DFT results

| Crystal | Space group | Case | Method | Result | experiment |
|---|---|---|---|---|---|
| Sr₃In₃Al₂ | Cmcm, #63 | - | r²SCAN | formation energy from the elements -0.5 eV atom⁻¹ | - |
| LaRhIn2 | Cmcm | - | r²SCAN | mass density 8.43 g/cm3; signed distance to the hull of all other phases (positive above) -47 meV atom⁻¹; E_coh per atom 4.31 eV atom⁻¹; density of states at the Fermi level 0.40 per eV per atom | - |
| La3InO6 | Cmc21 | (110) surface | r²SCAN | electron affinity χ from a semilocal functional 1.90 eV; semilocal ionization energy 5.19 eV | - |
| Ge₂Se₃ | R3̄m, #166 | - | vdW-DF-cx | calculated energy band gap 0.0 eV | Ge2Se3 (amorphous): optical gap = 1.8 eV |